Compound	Symmetry	System	Theory	Remark	Result
GaAs	F-43m	Cr on Ga's site at the Ga core of the perfect 60° dislocation, Burgers vector 1/2⟨110⟩, line along ⟨110⟩, glide plane (111), core structure: glide set, with a 5/7 ring and a single period, one defect per 16.0 Å of line	DFT-r2SCAN	not checked against measurements	ε(+1/0) − E_VBM in the bulk 0.17 eV; ε(0/-1) − E_VBM in the bulk 0.65 eV
cubic diamond (C)	-	NV center, charge +1, C3v symmetry, atom: the defect's N, with 3 C as neighbours	RPBE at r2SCAN's lattice	-	Einstein frequency along the stiffest axis (all other atoms fixed) 899 cm⁻¹
amorphous In-Ga-Zn-O (In:Ga:Zn = 2:3:1)	-	O atom (bonded to 1 In and 2 Ga; 3.42 Å from the defect) at an O vacancy holding one H (charge +1; as H on metal; the missing O was bonded to 1 In, 2 Ga and 1 Zn; nearest metals Ga at 1.8 Å, Zn at 2.2 Å, In at 2.4 Å, Ga at 3.1 Å and Zn at 3.5 Å)	DFT-r2SCAN	not checked against measurements; a learned potential made the glass; includes a lasting rearrangement of the glass; without the cell's charged background, about 0.2 eV higher per unit of positive charge; with the core hole its sign may differ	initial-state ΔBE(O 1s) vs. the O mean in the defect-free film 0.20 eV; O 1s binding energy shift without final-state effects, relative to the same atom in the absence of the defect -0.07 eV
amorphous InZnO_x (In/Zn = 5/1)	-	In atom (bonded to 5 O; to 6 O without the defect; 2.46 Å from the defect) at an O vacancy (charge +2; the missing O was bonded to 2 In and 1 Zn; nearest metals Zn at 2.1 Å, In at 2.5 Å, In at 2.5 Å, Zn at 2.6 Å and In at 3.4 Å)	DFT-r2SCAN	not checked against measurements; a learned potential made the glass; without the cell's charged background, about 0.2 eV higher per unit of positive charge; with the core hole its sign may differ	initial-state ΔBE(In 1s) vs. the In mean in the defect-free film 0.15 eV; In 1s binding energy shift without final-state effects, relative to the same atom in the absence of the defect 0.09 eV
near-interface O interstitial in the o-Hf₀.₅Zr₀.₅O₂(100)/a-Al₂O₃ stack	-	4.1 Å inside a-Al₂O₃ from interface 1, Al coordination number 3 (q = 0) and 3 (q = -2)	TASK	one site in one model; a metastable level in HSE06; its depth differs with its charge; the same calculation in HSE06 missed its lab check	defect charge transition energy (-1/-2) above the valence band edge of orthorhombic Hf₀.₅Zr₀.₅O₂ 0.67 eV
dissociation of adsorbed SiH₃N(CH₃)₂ into adsorbed N(CH₃)₂ and SiH₃ on the Co/Si-terminated CoSi(100) surface bearing 3.4 CH₂CHCH₂ per nm²	-	surface cell area 1.17 nm²	harmonic transition-state theory on RPBE//rev-vdW-DF2	an adsorbed state may be short-lived; it may split as it lands; the layer rearranges into a higher form than its reference, and a lower one may exist; only an estimate, as no saddle converged; may be too fast, as any rise to the separated fragments isn't counted; the reactant is unbound in this method, so this means little	log10(k_1/s⁻¹), forward step, T = 200 °C -7.7; log10(k_1/s⁻¹), forward step, T = 300 °C -4.3; log10(k_1/s⁻¹), forward step, T = 400 °C -1.9
layer of adsorbed dimethylacetamidinate ligands on the Al-terminated (101̄1) facet of Ni₂Al₃	-	1.93 nm² cell, Me-amd: N,N'-dimethylacetamidinate	optB88-vdW//rev-vdW-DF2	not checked against measurements; a forced packing, past saturation	average formation energy per adsorbate at a coverage of 4.1 nm⁻², relative to gas-phase CH₄, NH₃ and H₂ 2.73 eV
monoclinic HfO₂	P2₁/c, No. 14	scandium at the hafnium position next to a missing oxygen atom, charge 0, spin 1/2, on the O site with 3 Hf at a mean 2.08 Å, about C1 symmetry, nucleus: Hf with 7 O at 2.05 to 2.25 Å, 3.38 Å from the atom with the most spin	PBEsol on HSE06 geometries	hardly checked against measurements for such a metal; the orbital term is left out, and may be large; the isotropic part lacks core polarization	¹⁷⁷Hf isotropic hyperfine parameter a_iso 17.3 MHz; axial part (A∥ − A_iso)/2 of the ¹⁷⁷Hf hyperfine tensor 0.41 MHz